[r²SCAN + Landauer transport] L12 Al3Sc(111) / 7 atomic planes of N-terminated rock-salt TiN(111) / L12 Al3Sc(111) junction, listed from the bottom up, matched at 1:4:1 surface cells, strained by up to 2.3%, close-packed rows parallel, the two leads aligned (remark: this method missed its lab check on sharp joins of pure metals; an idealized interface): specific resistance = 4.82 fΩ m², mean electron reflection probability = 72.2 %, ballistic Landauer conductance per unit area = 0.1499 ×10¹⁵ S/m²
[PBEsol + Landauer transport] (30-31) twin boundary in WC-type WC (remark: the same calculation in r2SCAN missed its lab check on pure metals' clean boundaries): specific resistance = 16.2 fΩ m², mean electron reflection probability = 83.1 %, ballistic Landauer conductance per unit area = 0.05120 ×10¹⁵ S/m²
[LAK + Landauer transport] Os2Al3-type Ru2Al3(110) / 4 atomic planes of hcp Ru(0001) / Os2Al3-type Ru2Al3(110) junction, listed from the bottom up, matched at 3:15:3 surface cells, strained by up to 2.3%, each crystal's close-packed rows turned from the last one's by 25° then 25° (remark: the same calculation in r2SCAN missed its lab check on sharp joins of pure metals; an idealized interface): specific resistance = 3.45 fΩ m², mean electron reflection probability = 63.9 %, ballistic Landauer conductance per unit area = 0.1854 ×10¹⁵ S/m²
[LAK + Landauer transport] fcc Cu/fcc Ir (111) interface, listed from the bottom up, coherent, strained by up to 3.8%, close-packed rows parallel (remark: the same calculation in r2SCAN missed its lab check; an idealized interface): specific resistance = 0.442 fΩ m², mean electron reflection probability for incidence from the lower Cu = 21.0 %, mean electron reflectivity seen from the upper Ir = 56.1 %, ballistic Landauer conductance per unit area = 0.8720 ×10¹⁵ S/m²
[r²SCAN + Landauer transport] Σ53 (6-41)[11-2] symmetric tilt grain boundary in CsCl-type IrAl (remark: this method missed its lab check on pure metals' clean boundaries; may not be converged): specific resistance = 8.24 fΩ m², mean electron reflection probability = 71.9 %, ballistic Landauer conductance per unit area = 0.08730 ×10¹⁵ S/m²
[r²SCAN + Landauer transport] hcp Ru(0001) – CsCl-type RhAl(110) heterointerface, listed from the bottom up, matched at 15:8 surface cells, strained by up to 1.9%, close-packed rows parallel (remark: this method missed its lab check on sharp joins of pure metals; an idealized interface): specific resistance = 3.04 fΩ m², mean electron reflection probability for incidence from the lower Ru = 86.6 %, mean R for electrons entering the interface from the upper RhAl = 48.4 %, ballistic Landauer conductance per unit area = 0.2223 ×10¹⁵ S/m²
[LAK + Landauer transport] the hcp Ru(0001) / 4 atomic planes of rock-salt TaN(001) / hcp Ru(0001) junction, listed from the bottom up, matched at 15:10:15 surface cells, strained by up to 1.8%, each crystal's close-packed rows turned from the last one's by 4° then 4° (remark: the same calculation in r2SCAN missed its lab check on sharp joins of pure metals; an idealized interface): specific resistance = 6.57 fΩ m², mean electron reflection probability = 91.7 %, ballistic Landauer conductance per unit area = 0.1396 ×10¹⁵ S/m²
[LAK + Landauer transport] fcc-Ir(111)/C40-TaSi₂(0001) interface, listed from the bottom up, matched at 3:1 surface cells, strained by up to 0.7%, close-packed rows parallel (remark: the same calculation in r2SCAN missed its lab check on sharp joins of pure metals; an idealized interface): specific resistance = 2.43 fΩ m², mean electron reflection probability for incidence from the lower Ir = 87.0 %, mean R for electrons entering the interface from the upper TaSi₂ = 29.9 %, ballistic Landauer conductance per unit area = 0.2401 ×10¹⁵ S/m²